Within DFT-PBEsol, Ba3 O1 S2 (P-3m1, No. 164) (33% unlike-species pairs, P3m1 ordering) is found to have an E − E(P-3m1 order, 33% unlike pairs) of 0.000 meV/atom.

Within hybrid DFT (HSE06), Ba1 Sn2 Te3 (P-3m1, No. 164) (33% unlike-species pairs, P3m1 ordering) is found to have an E − E(P-3m1 order, 33% unlike pairs) of -1.744 meV/atom.

O3 Sr2 Y1 (P-3m1, No. 164) (17% unlike-species pairs, P3m1 ordering) was studied in HISS+SOC (remark: doubtful: it includes the strain energy of another functional's geometry), where its E − E(P-3m1 order, 33% unlike pairs) equals 4.057 meV/atom.

Within DFT (r2SCAN), Fr2 I3 K1 (P-3m1, No. 164) (17% unlike-species pairs, P-3m1 ordering) is found to have an E − E(P-3m1 order, 33% unlike pairs) of -0.019 meV/atom.